{"compound": "BaSeP2O8", "space_group": "C2/m, No. 12", "system": "-3% biaxial strain in the (001) plane", "method": "MACE-MPA-0 (machine-learned potential)", "strain energy per atom [meV/atom]": 11.54, "average in-plane stress (σxx + σyy)/2 (tensile > 0) [GPa]": -4.301}
{"compound": "Al5N3PAs", "space_group": "Imm2, No. 44", "system": "+0.5% biaxial strain in the (010) plane", "method": "PET-OMat-S (machine-learned potential)", "strain energy per atom [meV/atom]": 0.481, "average in-plane stress (σxx + σyy)/2 (tensile > 0) [GPa]": 1.016}
{"compound": "ordered GeSe0.8Te0.2", "space_group": "I4/mmm, No. 139", "method": "HSE06", "calculated smallest direct gap [eV]": 0.172}
{"compound": "ordered Ag2HgSi0.5Ge0.5Se2Te2", "space_group": "C2, No. 5", "method": "r²SCAN", "average volume per atom [Å³ per atom]": 29.1}